First-principles data

With MACE-MPA-0 (machine-learned potential), we obtain for a Co_Pt^0 center (5-fold site) in Ca2CoPt3Si4 (P-4m2, no. 115) (30-atom cell, from the pure elements) a formation energy of 0.94 eV.
Calculations on the (100) surface plane of TaRuRhGa (I-4m2, no. 119) (4.1 Å film) with HSE yield a computed E_gap of 0.00 eV.
With optB88-vdW, we obtain for the (100) surface of CuAsSe (Pnma) (11.6 Å film) an E_vac − EF of 4.38 eV.
Calculations on the (100) surface plane of NbGeAs (P4/nmm, no. 129) (5.3 Å film) with GGA-PBEsol yield an electronic density of states near the Fermi level (within about 0.2 eV) of 0.956 states/eV per atom.
Calculations on the (11-20) surface plane of Ba2MgAu (R3m, no. 160) (9.5 Å film) with HSE (remark: doubtful: it includes the strain energy of another functional's geometry) yield a surface energy σ of 0.41 J/m^2.
Calculations on the (010) surface plane of MoNiSi (Pnma, no. 62) (9.0 Å film) with r²SCAN yield a surface energy σ of 2.79 J/m^2.
Calculations on the (001) surface plane of Sr3Au4Cu2 (C2/m, no. 12) (8.4 Å film) with HSE (remark: doubtful: it includes the strain energy of another functional's geometry) yield a surface energy σ of 0.56 J/m^2.
Calculations on a Hf_Ti center (site 2 of 2) in Ba2LaTi3O9 (P2/m, no. 10) (1 in 6) with r²SCAN (remark: doubtful) yield a substitution energy of -0.53 eV.
With MS1, we obtain for La2NiCuGe2 (P-6m2, no. 187) an electronic density of states near the Fermi level (within about 0.2 eV) of 0.516 states/eV per atom.
With r²SCAN, we obtain for a Hg_Au center (site 4 of 7) in Au13Cu3 (Amm2, no. 38) (1 in 26) a cell length a of 7.994 angstrom, a lattice parameter b of 8.018 angstrom, a unit cell dimension c of 8.309 angstrom, an average distance from the dopant site to its 12 nearest neighbors of 2.934 angstrom and a volume change per atom of 0.610 %.
With r2SCAN+SOC, we obtain for the (110) surface plane of Ca2PdIn (P4/mmm, no. 123) (5.0 Å film) a surface energy σ of 0.63 J/m^2.
Calculations on the (110) surface plane of Ba4TeI4 (C2/m, no. 12) (9.2 Å film) with BEEF-vdW (remark: doubtful: it includes the strain energy of another functional's geometry) yield a surface energy σ of 0.34 J/m^2.